Computed values

Ga2Al2As3Sb in R3m, neutral Al-on-Ga antisite (next to 4 As), 32-atom cell | DFT-HSE06 | calculated largest energy gap near the Fermi level: 0.521 eV | calculated HOMO-LUMO gap: 0.521 eV